Calculated properties

Compound, Functional, Result
"Pnma MoO3(100) on F-43m ZnTe(110), fit 2", r²SCAN+rVV10 with HSE06 band edges, VBO (MoO3 relative to ZnTe) -2.74 eV; CBO (MoO3 relative to ZnTe) -1.57 eV
film of tetragonal Mn2Au(001) on rhombohedral MgAl2Se4(0001), r²SCAN+rVV10, closest atomic contact across the interface 2.49 Å; interface dipole 0.760 eV